Calculations on kagome Sn2Fe3 (vacancy: Fe) with two-component LDA yield an integrated e⁺ probability for r ≤ 2 Å around V_Fe of 62 %.